Simulation summary

compound; symmetry; case; method; remark; electron work function [eV]
GaV2C MAX phase (11-20); -; film thickness 4.4 Å; LDA; -; 4.5
Zn2In3; -; (100) film, about 11 Å thick, with Ga for the outermost In; optB86b-vdW; -; 4.4
Au3Hf2; -; (110)-oriented film, around 7 Å in thickness; HSE06; -; 4.4
orthorhombic NiTi2 (110); Cmcm; film thickness 8.5 Å; LDA; -; 4.1
AgTiZr; -; (101)-oriented film, thickness ~10 Å, Zn replacing the outermost Ag atoms; HSE06; doubtful; 3.8
orthorhombic AlAg4Au (010); Cmmm; film thickness 12.5 Å; PBEsol; doubtful: the k-mesh, or the interpolation on it, may be too coarse; 4.4
Y2N; R-3m; (10-11) surface, 8.9 Å film; r²SCAN; -; 3.2
Cu4ScP2; -; (11-20)-oriented film, about 8 Å thick, orientation given in the ordered crystal's axes, with silver in place of the outermost copper; PBEsol; -; 4.6
IrTi; -; (010)-oriented film, ~8 Å thick ({110} of the parent tetragonal lattice), outermost Ir replaced by Pt; PBEsol; -; 4.4
rhombohedral Ga2S2Te; R-3m; 2D slab, 2-layer slab; LDA; -; 5.5
Mg2In3; R-3m; (10-11) surface, 11.5 Å film; HSE06; -; 3.7
orthorhombic CuZrSi (001); Pnma; film thickness 3.6 Å; PBEsol; -; 3.5
Ni3Ti3GeSi2; -; (10-10)-oriented film, about 10 Å thick, orientation given in the ordered crystal's axes, with vanadium in place of the outermost silicon; PBEsol; -; 3.6
tetragonal NiCaAsN (100); P4/nmm; film thickness 5.5 Å; LDA; -; 3.1
tetragonal RhV7 (100); I4/mmm; film thickness 4.2 Å; PBEsol; -; 4.7
orthorhombic Ru3Cr (100); Imm2; film thickness 5.3 Å; HSE06; -; 4.6